Simulation summary

| Formula | Case | Theory | Remark | Result |
|---|---|---|---|---|
| bixbyite In₂O₃ | defect pair of a substitutional gallium impurity at the indium site and a substitutional molybdenum impurity at the indium site, in its lowest form at each charge | HSE06 hybrid DFT | the supercell may bias an open shell's anisotropy; its two charges lie on unlike sites or axes; a charge isn't stable at this strain; not checked against measurements | transition level above the valence band top at +2% biaxial strain in the (001) plane in the most favourable orientation (+2/+1) 2.483 eV |
| Si | defect pair of a substitutional tin atom and a substitutional tellurium atom, in its lowest form at each charge | HSE06 hybrid DFT | a charge isn't stable at this strain | transition level above the valence band top at +2% biaxial strain in the (001) plane in the most favourable orientation (+1/0) 0.839 eV |